Q: What does HSE06 hybrid DFT give for a pair made of magnesium replacing aluminum and an interstitial hydrogen atom in theta-Al₂O₃ (charge +1, spin 1/2, on the Al site with 6 O at a mean 1.93 Å, about C1 symmetry, nucleus: Al with 4 O at 1.73 to 1.83 Å, 1.83 Å from the atom with the most spin) (remark: HSE06, which gave the structure, may spread the hole too far; the isotropic part lacks core polarization)?
A: The ²⁷Al isotropic hyperfine coupling constant is -22.1 MHz and the axial part b of the aluminum-27 hyperfine interaction (A∥ = A_iso + 2b) is 1.29 MHz.

Task: estimate the r²SCAN ΔSCF on r²SCAN+rVV10 geometries result for a surface Pt atom (bonded to 9 Pt, and to N of the adsorbate; 0.1 Å above the adsorbate-free surface's top heavy atom; one of 2 alike) beside reacted SiH(NMe2)3 (split into C6H18N3Si (on Pt) and H (on Pt)) on bare (111)-oriented platinum surface (coverage 0.94 per nm²) (remark: its lab check passed, but had no case like this; other products may be lower).
Answer: Pt 4f7/2 BE (vs. EF, one-point calibration to experiment) 71.32 eV, EB(Pt 4f7/2) − EB(substrate Pt 4f7/2) 0.26 eV, Pt 4f7/2 initial-state shift vs. the substrate line 0.17 eV and Pt 4f7/2 final-state shift vs. the substrate line 0.09 eV

Q: What does RPBE ΔSCF on r²SCAN+rVV10 geometries give for a surface Ru atom (bonded to 6 Al and 4 Ru, and to Ru of the adsorbate; 0.1 Å above the adsorbate-free surface's top heavy atom; Ru-Al 2.53 to 2.63 Å, Ru-Ru 2.98 to 3.10 Å, Ru-adsorbate Ru 3.02 Å) beside intact adsorbed (benzene)(1,3-cyclohexadiene)ruthenium on clean RuAl(110) (coverage 1.00 per nm²) (remark: its lab check passed, but had no case like this; partly dissociated, with a bond stretched by over 18%; its calibration, in a metal, may not carry over; at best metastable, as a reacted form is lower)?
A: The Ru 3d5/2 BE (vs. EF, one-point calibration to experiment) is 278.68 eV.

Task: estimate the rev-vdW-DF2 result for an ordered monolayer of the sulfonic acid C8H18O3S (R-SO3H → RSO3* + ½ H2, R = octyl) on bare Ir(111) (5.24 molecules per nm², 1 per cell).
Answer: count of tail torsion angles in the gauche state 0 per cell, average number of bonds anchoring the adsorbate to the surface 3 per molecule and mean molecule–substrate oxygen–iridium bond distance 2.27 Å

Task: estimate the DD-PBE0 on HSE06 geometries result for a pair made of lithium replacing gallium and zinc replacing gallium in wurtzite GaN (charge -1, spin 1, about Cs symmetry, nucleus: Ga with 4 N at 1.92 to 1.95 Å, 1.95 Å from the atom with the most spin).
Answer: ⁶⁹Ga nuclear quadrupole coupling eQV_zz/h 12.6 MHz and spin-up minus spin-down electron count in the atom's Voronoi cell -0.004 electrons

Q: What does HSE06-D3(BJ)//r²SCAN+rVV10 with a ωB97M-V cluster correction give for the reaction O-H* + Ta(OMe)5 → O-Ta(OMe)4* + MeOH (first ligand exchange) on (101) surface of α-cristobalite SiO₂ with 4.9 Q³ silanols per nm² (1.63 nm² cell) (remark: not checked against measurements)?
A: The reactant Ead (negative for exothermic adsorption) is -1.48 eV, the net energy change from isolated reactants to isolated products is -1.01 eV, the reaction energy ΔEr before product desorption, referenced to the separated reactants is -2.06 eV and the desorption energy of the gas-phase product is 1.04 eV.

Q: What does LAK on r²SCAN geometries give for an O atom (bonded to 3 In and 1 Zn; 2.90 Å from the defect) at interstitial H (charge -1; as H on metal; nearest metals Zn at 1.7 Å, Zn at 1.9 Å, Zn at 2.5 Å, Zn at 2.8 Å and Zn at 3.1 Å) in amorphous In-Ga-Zn-O (In:Ga:Zn = 2:1:3) (remark: such values missed their lab check; a learned potential made the glass; usually not the lowest form at this charge; includes a lasting rearrangement of the glass)?
A: The ¹⁷O NMR quadrupolar coupling parameter C_Q is -2.00 MHz.

Q: What does r²SCAN + transition-state theory with a kT/h prefactor give for a Ge DB (Ge_2Si back-bonded) near SiO₂/relaxed Si₀.₂₅Ge₀.₇₅(001) (0.5 Å into the Si0.25Ge0.75 from interface 2, total charge +1, reaction: Ge-H → bare Ge + H in a nearby bond) (remark: one path at one site in one model; more than one step, with one saddle converged; a carrier stays in the bands, so the reacting atoms have another charge; the same calculation in HSE06 missed its lab check)?
A: The log10 of the ZPE-corrected forward rate constant in s⁻¹ at 125 °C is -12.2, the log10 of the ZPE-corrected forward rate constant in s⁻¹ at 400 °C is -1.7, the log10 kr (s⁻¹, ZPE-corrected, T = 125 °C) is 4.8 and the log10 kr (s⁻¹, ZPE-corrected, T = 400 °C) is 8.3.

Task: estimate the RPBE//rev-vdW-DF2 result for the reaction HCl* + O* → OH* + Cl* on Si-terminated PtSi(011) (axes b < a < c) (remark: the surface itself rearranges).
Answer: transition-state energy relative to the separately adsorbed reactants 0.37 eV

Q: What does harmonic transition-state theory on rev-vdW-DF2 give for the reaction AlCpI2* → AlCpI* + I* on Al/Co-terminated CoAl(110) (remark: this method missed its lab check on barriers; a bond is so stretched that an adsorbate may be little more than its pieces; an adsorbate's ring lies on the surface, and has nearly left its metal; close to its periodic image, so may depend on the cell's size)?
A: The log10(kf/s⁻¹) at 300 °C is 8.8 and the log10(kf/s⁻¹) at 400 °C is 9.4.

Task: estimate the HSE06 on r²SCAN geometries result for an O atom (bonded to 3 In and 1 Zn; 2.76 Å from the defect) at an O vacancy holding one H (charge -1; as H on metal; the missing O was bonded to 4 In; nearest metals In at 2.0 Å, In at 2.0 Å, In at 2.5 Å, In at 2.5 Å and Zn at 3.4 Å) in amorphous In-Ga-Zn-O (In:Ga:Zn = 10:1:1) (remark: such values missed their lab check; a learned potential made the glass; it may ionize in a larger cell; metals trap two of the electrons, and in HSE06 such forms are almost never as stable as charge +1).
Answer: ¹⁷O NMR quadrupolar coupling parameter C_Q -2.95 MHz

Q: What does r²SCAN on r²SCAN+rVV10 geometries give for tellurium-doped 2H-WS₂ (P63/mmc) at a doping level of 3.7×10²⁰ atoms/cm³ (1% S-site substitution) (bulk layered crystal, periodic array of neutral dopants, at the undoped r2SCAN+rVV10 lattice, no spin-orbit coupling) (remark: not checked against measurements)?
A: The undoped-host energy of the conduction valley 0.25 of the way from K toward H, measured from the CBM is 0.169 eV and the doping-induced change in the energy of the electron valley at 0.25 along the K→H line above the conduction band edge is 0.025 eV.

Task: estimate the r²SCAN+rVV10 result for NH2 adsorbed on bare Au(111) (coverage 0.86 per nm², intact) (remark: the real surface's reconstruction is left out).
Answer: net Bader charge of the adsorbate -0.26 e, work function change upon adsorption -0.39 eV and adsorbate magnetic moment, Hirshfeld spin analysis, magnitude 0.00 Bohr magnetons

Q: What does r²SCAN + one-dimensional multiphonon theory with HSE06 coupling give for selenium replacing oxygen in β-Ga₂O₃ in C2/m, No. 12 (on the O site with 3 Ga neighbours at a mean 1.91 Å, net spin 1 μB at charge +1 and 0 μB at charge 0) (remark: one charge is never the lowest (negative U); the host also self-traps holes; such values missed their lab check badly, and real capture can be far faster)?
A: The direct multiphonon-emission cross section for valence-band hole capture at room temperature, q = 0 is 8.5e-15 cm².

Q: What does r2SCAN meta-GGA give for an In atom (bonded to 6 O; to 5 O without the defect; 3.24 Å from the defect) at interstitial H (charge -1; as a hydroxyl; nearest metals Zn at 2.4 Å, In at 2.6 Å, In at 2.7 Å, Zn at 2.8 Å and In at 2.9 Å) in amorphous In-Zn oxide (In:Zn = 2:1) (remark: not checked against measurements; a learned potential made the glass; it may ionize in a larger cell; metals trap two of the electrons, and in HSE06 such forms are almost never as stable as charge +1; includes a lasting rearrangement of the glass; without the cell's charged background, about 0.2 eV higher per unit of positive charge; with the core hole its sign may differ)?
A: The initial-state In 1s binding energy relative to the average for indium in the defect-free film is 0.18 eV and the In 1s BE shift (initial state only, same atom, defective minus pristine) is 0.21 eV.

Q: What does LAK with a full core hole on r²SCAN geometries give for an O atom (neighbours Zn at 1.90 Å (which has 4 O), In at 2.08 Å (5 O), In at 2.10 Å (6 O)) in amorphous In-Ga-Zn-O (In:Ga:Zn = 3:2:1) (defect-free, quenched sample 6, 1 eV broadening, energy scale calibrated to ZnO's measured peak) (remark: such values missed their lab check; a learned potential made the glass)?
A: The O K-edge XANES onset energy at σ = 0.25 Mb is 530.94 eV, the centroid energy of the O K-edge absorption spectrum between 528 and 548 eV is 538.45 eV, the energy of the 1st of 2 peaks in the oxygen K-edge X-ray absorption spectrum is 532.4 eV and the O K-edge photoabsorption peak location (no. 2 of 2) is 539.8 eV.